Si2H6 adsorbed on Si-terminated PtSi(011) (axes b < a < c) precovered with 3.8 CH3 per nm², slab cell with a surface area of 1.58 nm² by rev-vdW-DF2 → longest Si–H bond in the adsorbed species 1.50 Å, intra-adsorbate Si–Si bond length 2.35 Å